First-principles data

DFT (r2SCAN) run on α-quartz SiO2 [P3221], B incorporated on the Si sublattice complexed with As incorporated on the Si sublattice (BSi–AsSi), defect charge of 0 (remark: such values missed their lab check) finished: O 1s XPS binding energy shift from the pristine host (initial-state approximation, one atom 0.7 Å away from the defect center) = 0.52 eV, O 1s XPS binding energy shift from the pristine host (initial-state approximation, one atom 2.0 Å away from the defect center) = -0.74 eV, O 1s binding energy shift from the defect-free crystal in the initial-state approximation, for one atom 2.4 Å from the defect centre (lower value of 2 site types at this distance) = -0.77 eV, initial-state O 1s core-level binding energy shift relative to the pristine crystal for an atom 2.4 Å from the defect center (higher value of 2 inequivalent site types at that distance) = 1.33 eV, O 1s XPS binding energy shift from the pristine host (initial-state approximation, one atom 2.5 Å away from the defect center) = -0.80 eV, O 1s XPS binding energy shift from the pristine host (initial-state approximation, one atom 2.7 Å away from the defect center) = 1.33 eV
DFT (r2SCAN) run on monoclinic ZrO2, Ge incorporated on the Zr sublattice (GeZr), defect charge of -2 (remark: such values missed their lab check) finished: mean initial-state O 1s binding energy shift of 3 atoms at 3.6 Å from the defect centre, relative to the pristine crystal = -0.26 eV, O 1s XPS binding energy shift from the pristine host (initial-state approximation, one atom 4.6 Å away from the defect center) = -0.49 eV
DFT (r2SCAN) run on InGaZnO4 [P2/m], Al on Ga's site next to interstitial H, Ga and Zn ordered in rows, charge +1 (remark: such values missed their lab check) finished: O 1s XPS binding energy shift from the pristine host (initial-state approximation, one atom 1.0 Å away from the defect center) = 1.57 eV, O 1s XPS binding energy shift from the pristine host (initial-state approximation, one atom 1.7 Å away from the defect center) = 0.02 eV, mean initial-state O 1s binding energy shift of 2 atoms at 2.5 Å from the defect centre, relative to the pristine crystal = 0.14 eV, O 1s XPS binding energy shift from the pristine host (initial-state approximation, one atom 2.6 Å away from the defect center) = 0.67 eV, mean initial-state O 1s binding energy shift of 2 atoms at 3.0 Å from the defect centre, relative to the pristine crystal = 0.34 eV, mean initial-state O 1s binding energy shift of 2 atoms at 3.6 Å from the defect centre, relative to the pristine crystal = 0.66 eV
DFT (r2SCAN) run on baddeleyite-type HfO2, interstitial B (B_i), defect charge of +3 (remark: such values missed their lab check) finished: initial-state O 1s core-level binding energy shift relative to the pristine crystal for an atom 3.4 Å from the defect center (higher value of 2 inequivalent site types at that distance) = 0.70 eV, O 1s XPS binding energy shift from the pristine host (initial-state approximation, one atom 3.5 Å away from the defect center) = 0.86 eV, mean initial-state O 1s binding energy shift of 2 atoms at 3.6 Å from the defect centre, relative to the pristine crystal = 0.88 eV